crystal; symmetry; functional; result
Fr5ReO6; C2/m; r²SCAN shifted to the HSE06 gap; "optical absorption edge at 1 μm⁻¹ (direct transitions only) 3.56 eV; computed absorption onset energy minus bandgap 0.47 eV; optical absorption edge at 10 μm⁻¹ (direct transitions only) 3.83 eV; absorption coefficient at 589 nm from direct transitions 0.00 per μm; ideal solar cell efficiency η (thickness L = 0.5 μm, direct absorption) 1.1 %"
TlIO4; I41/a; r2SCAN meta-GGA; "average Tl Bader charge 0.91 e; average I Bader charge 3.36 e; average O Bader charge -1.07 e"
C15H19NO; P-1; r²SCAN+rVV10; "K/μ 2.32; longitudinal wave speed cL 3.76 km/s; shear sound velocity 1.97 km/s; vm 2.20 km/s; T_Debye 322 K; lower limit of lattice thermal conductivity 1.0 W/(m K)"
Cr2EuNaO8; I-4, no. 82; r2SCAN meta-GGA; atomic volume 12.3 Å^3/atom
C26H31NO3; P1; r²SCAN+rVV10; "mh* (7° from a) 12 mₑ; hole effective mass at 11° from [01−1] 49 mₑ"
Zr2Ni2Zn3; C2/m; r2SCAN meta-GGA; "zirconium electric field gradient (Vzz) -1.84 ×10²¹ V/m²; Zr quadrupolar asymmetry parameter ηQ 0.55; Zr quadrupolar coupling constant CQ (absolute value) 7.82 MHz; highest pure quadrupole resonance frequency of zirconium 2.23 MHz; nickel electric field gradient (Vzz) 3.66 ×10²¹ V/m²; Ni quadrupolar asymmetry parameter ηQ 0.13"
Mg3TeO6; R3; r²SCAN + spin-orbit coupling; "magnitude of the valence-band spin splitting 6 meV; magnitude of the conduction-band spin splitting 0.00 meV"
AsO4Zr; Cm, no. 8; r2SCAN meta-GGA; bulk elastic modulus 71 GPa